r2SCAN meta-GGA predicts that Pt3Ge2 (space group Pnma) has a total magnetic moment per atom of 0.0 μB per atom. HSE06 hybrid DFT gives CsTlMgSnO4 (space group P4/nmm) a total magnetic moment per atom of 0.0 μB per atom. LAK gives MgBeSi$_2$P$_4$ (space group I-4) a crystal density of 2.34 g/cm^3 and an energy above the convex hull of competing phases of 52 meV/atom. HSE06 hybrid DFT gives LiBa4BiTe3 (space group Pbcm) a calculated band-gap energy of 1.6 eV. r2SCAN meta-GGA predicts that AgCuCdGaS$_4$ (space group I-4) has a volume of 21 Å^3/atom. a calculation of effective masses (r²SCAN on HSE06's structure, without spin-orbit coupling) predicts that Li$_2$GaBS$_4$ (space group Pc) has a splitting between the top two valence bands at the VBM of 0.14 eV. the study of doping limits (r²SCAN, against HSE06's band edges) gives Ba$_2$MgTe$_3$ (space group Pnma) an n-type doping limit below the conduction band minimum of -0.25 eV. HSE06 hybrid DFT gives Ca$_5$Pb$_2$O$_8$ (space group Immm) a calculated minimum direct band gap of 2.86 eV. r2SCAN meta-GGA gives In$_{36}$GaBi$_{35}$O (space group Cm) a ΔE$_f$ of -0.1 eV atom⁻¹. DFT (PBEsol) predicts that Ni3Al2Sb2 (space group R-3m) has a shear modulus μ of 34 GPa and a Young's modulus of 87 GPa. r2SCAN meta-GGA predicts that Be$_3$Ga$_2$Si$_6$O$_{18}$ (space group C2) has a total magnetic moment per atom of 0.0 μB per atom. r2SCAN meta-GGA predicts that NaLi2In3Rh4F24 (space group R-3) has a shear modulus μ of 25 GPa and a Young's modulus of 61 GPa. r2SCAN meta-GGA gives CdAl3SiP5 (space group P21) a crystal density of 3.00 g/cm^3, an energy above the convex hull of competing phases of 10 meV/atom and an energy of cohesion of 3.90 eV atom⁻¹. derived from HSE06, and from the study of doping limits (r²SCAN, against HSE06's band edges) gives Li$_4$Mg$_2$GeSi$_3$Te$_4$S$_8$ (space group P1) a separation of the n-type and p-type Fermi-level pinning energies of 0.52 eV. r²SCAN+rVV10 gives Ba$_5$As$_3$ (space group P6$_3$/mcm) (remark: the magnetic order is undecided) a max. atomic moment of 0.06 Bohr magnetons and a saturation magnetization of 0.04 T. r2SCAN meta-GGA gives Mg3Ti4ReN8 (space group R-3m) a crystal density of 6.09 g/cm^3, an energy of cohesion of 5.76 eV atom⁻¹ and a DOS(E$_F$) of 0.18 per eV per atom. r2SCAN meta-GGA gives CsKSn$_2$O$_3$ (space group R32) a crystal density of 4.43 g/cm^3 and an energy of cohesion of 3.91 eV atom⁻¹. r2SCAN meta-GGA gives v$_\text{O}^{0}$ in PbTi$_{15}$O$_{32}$ (space group P-4m2) (at the O-rich extreme) a formation energy of 1.7 eV. r2SCAN meta-GGA predicts that AgTaMoS4 (space group Cmcm) has a volume of 19 Å^3/atom. r2SCAN meta-GGA predicts that TmZrGe$_4$ (space group Amm2) has a crystal density of 7.91 g/cm^3, an energy above the convex hull of competing phases of -7 meV/atom and a DOS(E$_F$) of 0.27 per eV per atom. r2SCAN meta-GGA predicts that Zr$_7$Co$_4$ZnAs$_8$ (space group P3m1) has a ΔE$_f$ of -0.9 eV atom⁻¹. HSE06 hybrid DFT predicts that antiperovskite Mg$_3$AsN (space group Pm-3m) has a calculated band-gap energy of 2.3 eV. HSE06 hybrid DFT gives Ag15CuBe8Ge8O32 (space group C2) a calculated E$_g$ (with SOC) of 1.46 eV and a crystal density of 6.26 g/cm^3. r2SCAN meta-GGA predicts that CsIr$_2$Si$_2$ (space group I4/mmm) has a crystal density of 7.85 g/cm^3, an energy above the convex hull of competing phases of 81 meV/atom, an energy of cohesion of 5.34 eV atom⁻¹ and a DOS(E$_F$) of 0.49 per eV per atom. r2SCAN meta-GGA predicts that Pd$_3$Cu$_3$Zn$_2$Al$_4$ (space group P-3m1) has a crystal density of 7.68 g/cm^3, an energy above the convex hull of competing phases of 48 meV/atom, an energy of cohesion of 3.94 eV atom⁻¹ and a DOS(E$_F$) of 0.24 per eV per atom. r2SCAN meta-GGA gives a Zn$_3$Ge$_5$Re$_4$O$_6$N$_{10}$(10-14) slab (space group R3m) (remark: may be polar) a surface energy of 1.5 J/m^2. r2SCAN meta-GGA gives the (103) surface of Ta3NbSi2 (space group Fmm2) a surface energy of 2.7 J/m^2. r2SCAN meta-GGA predicts that BaVO$_2$(AsO$_4$) (space group P2$_1$/c) has an E$_f$(V_O) at the surface of 1.49 eV. r²SCAN+rVV10 predicts that V2W8Mo2O35 (space group P-1) has a shear modulus μ of 65 GPa and a Young's modulus of 170 GPa. r2SCAN meta-GGA predicts that Ca$_7$Mg$_2$Te$_4$Se$_5$ (space group Imm2) has a total magnetic moment per atom of 0.0 μB per atom. r2SCAN meta-GGA predicts that Hf$_5$Ir$_2$Cu$_3$AlSn$_4$ (space group Cmc2$_1$) has a crystal density of 11.68 g/cm^3, an energy above the convex hull of competing phases of 76 meV/atom, an energy of cohesion of 5.46 eV atom⁻¹ and a DOS(E$_F$) of 0.14 per eV per atom. HSE06 hybrid DFT gives SnSi$_2$O$_6$ (space group C2/c) a calculated minimum direct band gap of 5.36 eV, a calculated E$_g$ (with SOC) of 5.30 eV, a crystal density of 4.10 g/cm^3 and an energy above the convex hull of competing phases of 62 meV/atom.